First-principles data

crystal  system  theory  sphere-integrated magnetic moment on the Co after 104.24 fs [μ_B]  sphere-integrated magnetic moment on the Co after 131.43 fs [μ_B]  sphere-integrated magnetic moment on the Co after 169.38 fs [μ_B]
bare Co(0001)  recoil ejection of Co from the surface, kick 25° from the outward normal at a random open azimuth to the Co atom, which has 9 Co-Co bonds to the surface and is outermost, 0.63 nm² cell at 0 K, one trajectory after a recoil of 7.9 eV  r2SCAN molecular dynamics  2.51  2.55  2.52